DFT results

Calculations on TiI₄ adsorbed on TiN(111) with a full monolayer of NH at the next N lattice sites (associative (non-dissociative) adsorption at 1.08 nm⁻²) with r2SCAN+rVV10 (remark: an idealized termination) yield a slab deformation energy of 0.06 eV, an E_def(adsorbate) of 0.17 eV, an interaction energy of the deformed adsorbate and surface of -1.63 eV, a nonlocal correlation contribution to the adsorption energy (dispersion) of -0.51 eV, an adsorption ΔZPE of -0.01 eV and a largest harmonic wavenumber of the adsorbed species of 312 cm⁻¹.